First-principles data

ordered WGe0.5Si1.5 (Cmmm, #65), (010) surface plane, 4.0 Å thick film
functional: PBEsol
DOS near E_F (about ±0.2 eV): 1.081 states/eV per atom

HgB2CSi (Pmn21)
functional: PBEsol
computed band gap: 0.0 eV

ordered Ga0.2Al0.8P (I-4, #82), point defect Se_{P} (next to 4 Al), 1 out of 15
functional: PET-OMat-S (machine-learned potential)
substitution energy E_sub: 0.0 eV

MoP (P-6m2), (11-20) surface, 9.6 Å film
functional: rev-vdW-DF2
work function: 4.8 eV

SnHfSr2O6 (I4/m, #87), (100) surface plane, 8.7 Å thick film
functional: r2SCAN
E_vac − E_CBM: 3.1 eV

MnCdS2 (R3m, #160)
functional: B3LYP
computed largest energy gap near the Fermi level: 2.283 eV
computed E_LUMO − E_HOMO: 2.283 eV
largest single-site spin moment (m_max): 4.425 μB
lab value: Mn0.5Cd0.5S (alloy): optical gap = 2.24 eV (powder, direct-gap plot, (αhν)^2, diffuse reflectance Tauc plot)

rock-salt HfC (Fm-3m), (110) surface, 14.5 Å film
functional: PBE
DOS near E_F (about ±0.2 eV): 0.304 states/eV per atom

ScMg3 (P6_3/mmc, #194)
functional: r2SCAN+rVV10
atomic volume: 23 Å3/atom